First-principles data

| formula | functional | remark | dissociation energy at 0 K [eV] |
|---|---|---|---|
| gas-phase dissociation MoCp2(NH2)⁺ → MoCp2 + NH2⁺ | ωB97M-V//ωB97X-D3(BJ) | not checked against measurements | 8.25 |
| the gas-phase dissociation Mo(NtBu)Me⁺ → MoMe + NtBu⁺ (rearranged) | ωB97M-V//ωB97X-D3(BJ) | not checked against measurements | 3.74 |
| dissociation of gaseous GaH2Cl⁺ into GaH2 and Cl⁺ | ωB97M-V//ωB97X-D3(BJ) | not checked against measurements | 6.86 |
| the gas-phase dissociation HCOF⁺ → HCO⁺ + F | ωB97M-V//ωB97X-D3(BJ) | not checked against measurements | 1.16 |
| dissociation of IrF2Cl2⁻ into IrFCl2⁻ and F in the gas phase | ωB97M-V//ωB97X-D3(BJ) | not checked against measurements | 4.49 |
| gas-phase dissociation Si(nPr)F2⁻ → Si(nPr)F⁻ + F | ωB97M-V//ωB97X-D3(BJ) | not checked against measurements | 6.42 |
| fragmentation of gaseous AlH2(SiH3)⁺ to AlH(SiH3)⁺ and a neutral H atom | ωB97M-V//ωB97X-D3(BJ) | not checked against measurements | 1.10 |
| gas-phase dissociation Co(MeCp)(CO)2⁻ → Co(MeCp)(CO)⁻ + CO | ωB97M-V//ωB97X-D3(BJ) | not checked against measurements; the double hybrid and the other functionals disagree; spin-contaminated | 0.86 |
| gas-phase dissociation Ru(C6H6)2⁻ (rearranged) → Ru(C6H6)⁻ + C6H6 | ωB97M-V//ωB97X-D3(BJ) | not checked against measurements; the ion is at best metastable; a dipole-bound anion wouldn't show in this basis | 1.37 |
| gas-phase dissociation Zn(OAc)⁻ (rearranged) → Zn + OAc⁻ | ωB97M-V//ωB97X-D3(BJ) | not checked against measurements | 0.66 |
| gas-phase dissociation Zr(NMe2)(OH)2⁻ → Zr(OH)2⁻ + NMe2 | ωB97M-V//ωB97X-D3(BJ) | not checked against measurements; more diffuse functions might bind the anion more | 3.56 |
| the gas-phase dissociation ZrH(NHMe)3⁺ → ZrH(NHMe)2⁺ + NHMe | ωB97M-V//ωB97X-D3(BJ) | not checked against measurements | 2.21 |